Simulation summary

rev-vdW-DF2 run on amorphous SiO2 surface carrying 4.1 × 10¹⁴ OH/cm², band of the scissor of CH2 bonded to two C (mixed with the antisymmetric deformation of CH3 bonded to C; one mode per cell) at the reacting site after the step O-H* + O-Si(nPr)Cl2* → (O)2Si(nPr)Cl* + HCl (earlier: Si(nPr)Cl3 binds at O-H and loses Cl as HCl), 1.5 nm² cell (remark: such values missed their lab check in r2SCAN+rVV10; one small patch, and a learned potential made the glass; the product may have lower forms) finished: harmonic vibrational frequency = 1436 cm-1